We ran RPBE ΔSCF on r2SCAN+rVV10 geometries on a surface Ti atom (bonded to 7 Si, and to F of the adsorbate; 0.1 Å above the adsorbate-free surface's top heavy atom; one of 3 alike) beside reacted WF6 (split into F4W (on Si and Ti), F (on Si and Ti) and F (on Ti)) on bare C54-TiSi2(001) (coverage 0.64 per nm²) (remark: its lab check passed, but had no case like this; the thin slab distorts; the surface is metastable, as it has a lower form; other products may be lower) and found that its core-level Ti 2p3/2 binding-energy shift (relative to the substrate's own line) is 0.92 eV.

We ran RPBE ΔSCF on r2SCAN+rVV10 geometries on a surface Ti atom (bonded to 5 N, and to O of the adsorbate; 0.3 Å above the adsorbate-free surface's top heavy atom; one of 4 alike) beside intact adsorbed RuO4 on clean TiN(100) slab (coverage 0.86 per nm²) (remark: its lab check passed, but had no case like this; partly dissociated, with a bond stretched by over 18%) and found that its core-level Ti 2p3/2 binding-energy shift (relative to the substrate's own line) is 0.43 eV.

When a surface Ti atom (bonded to 6 O; 1.5 Å below the adsorbate-free surface's top heavy atom) beside the adsorbed product of the step O-H* + TiCl4 → O-TiCl3* + HCl on hydroxylated anatase TiO2 (001) facet with 4.7 singly coordinated OH groups per nm² (coverage 0.78 per nm²) is calculated with PBEsol ΔSCF on r2SCAN+rVV10 geometries (remark: its lab check passed, but had no case like this; the real surface's full reconstruction is left out; the product may have lower forms; less sure, as electrons probably drifted into a level that the hole pulls down; less sure for a transition metal in a compound), the core-level Ti 2p3/2 binding-energy shift (relative to the substrate's own line) is -0.04 eV.